First-principles data

| Compound | Space group | Functional | Remark | Result |
|---|---|---|---|---|
| MgAl₁₀O₁₆ | R3m | r²SCAN | the crystal is unstable | energy given off in reacting with ice 0.50 eV per molecule |
| SrGa₂O₄ | Pnma | r²SCAN | the crystal is unstable | energy given off in reacting with ice 0.33 eV per molecule |
| GaSiO₃ | P3̄1m | r²SCAN | the crystal is unstable | energy given off in reacting with ice 0.51 eV per molecule |
| columbite-type MgNb₂O₆ | - | HSE | - | energy given off in reacting with ice 0.00 eV per molecule |
| Ca₆ZrO₈ | Fm3̄m | HSE | - | energy given off in reacting with ice 0.52 eV per molecule |
| tetragonal LaVO₄ | - | r²SCAN | - | energy given off in reacting with ice 0.00 eV per molecule; mass that the first step takes up from ice 0.00 % |
| BaCr₂(P₂O₇)₂ | P1̄ | r2SCAN+U | - | energy given off in reacting with ice 0.04 eV per molecule |
| CaY₂O₄ | Pnma | HSE | the crystal is unstable | energy given off in reacting with ice 0.97 eV per molecule |